PBEsol gives MnTe2 (space group Pa-3) a volume per atom of 21 Å³ per atom. LDA predicts that Fe3NiTi4 (space group Pmmm) has a mean density of states in a window of roughly ±0.4 eV centred on E_F of 0.828 states/eV per atom. SevenNet-l3i5 (machine-learned potential) predicts that the (11-20) surface of TaW2MoP4 (space group P-6m2) (8.1 Å film) has a surface energy per unit area of 2.1 J m-2. HSE03 gives a thin (100)-oriented layer of Ni3Pt4W2 (about 8 Å thick (on the ordered crystal's own axes), with Co for the outermost Ni) a calculated band gap of 0.0 eV.